DFT results

formula  space group  system  method  result
GaAl3P3As  Cm  -1% biaxial strain in the (001) plane  GFN1-xTB (tight binding)  average volume per atom 21 A^3/atom
NbCl5 (niobium pentachloride)  P21/c  -  r²SCAN+D3(BJ)  average high-frequency dielectric constant 3.232; n_avg (long-wavelength limit, mean over directions) 1.798
AuCuSn2  P-3m1  under uniaxial strain of +3% in the [0001] direction  optB88-vdW  D(E) averaged from about 0.2 eV below to about 0.2 eV above E_F 0.352 states/eV per atom; mean Fermi velocity ⟨v_F⟩ 10.88 10⁵ m/s; uniaxial stress (tension positive) 2.609 GPa
Cd6SSe2Te3  C2/m  -  PBEsol  ⟨d_NN⟩ (Cd site, 6-fold coordination) 2.899 Å